At the hybrid DFT (HSE06) level, F_{O} in bixbyite Y2O3 (charge 0, spin 1/2, about C1 symmetry, nucleus: Y with 6 O at 2.24 to 2.37 Å, 3.67 Å from the atom with the most spin) (remark: hardly checked against measurements for such a metal; this charge is never the stable one; the orbital term is left out, and may be large; the isotropic part lacks core polarization) shows a ⁸⁹Y hyperfine A-tensor eigenvalue of smallest magnitude of -18.0 MHz, a ⁸⁹Y principal hyperfine coupling constant (intermediate in magnitude) of -19.1 MHz and a largest-magnitude principal value of the ⁸⁹Y hyperfine tensor of -26.9 MHz.